amorphous ternary oxide containing indium and zinc in a mole ratio of 1 to 1, hydroxyl's H at an O vacancy holding two H (charge +2) by r²SCAN (remark: such values missed their lab check, which had only other elements; a learned potential made the glass; some sites aren't minima in HSE06) -> absolute ²H quadrupole coupling constant C_Q, averaged over 4 sites 0.225 MHz, min. absolute ²H QCC (C_Q, 4 sites) 0.166 MHz, maximum magnitude of the ²H quadrupolar coupling constant C_Q over 4 sites 0.264 MHz, variability (1 SD) in the magnitude of the ²H QCC (C_Q) across 4 sites 0.043 MHz
CoMo$_{2}$B$_{2}$ in Immm, #71, (111) surface orientation, in-plane transport direction orthogonal to [1$\bar{1}$0], no grain boundaries, purely diffuse surface scattering by r2SCAN + a Boltzmann size-effect model (remark: not checked against measurements; its bulk resistivity comes from a calculation that missed its lab check) -> ρ$_{film}$ (5 nm, 295 K) 39.4 μΩ-cm, ρ$_{film}$ (10 nm, 295 K) 32.6 μΩ-cm, ρ$_{film}$ (20 nm, 295 K) 29.1 μΩ-cm